DFT results

Crystal  System  Method  Remark  ¹⁷⁷Hf Fermi contact hyperfine interaction [MHz]  Axial part (A∥ − A_iso)/2 of the ¹⁷⁷Hf hyperfine tensor [MHz]
monoclinic hafnium oxide  Ba_Hf-Ba_Hf complex, charge -1, spin 1/2, about C1 symmetry, nucleus: Hf with 8 O at 2.12 to 2.32 Å, 2.32 Å from the atom with the most spin  PBEsol on HSE06 geometries  this charge is never the stable one; the isotropic part lacks core polarization  -12.9  -0.56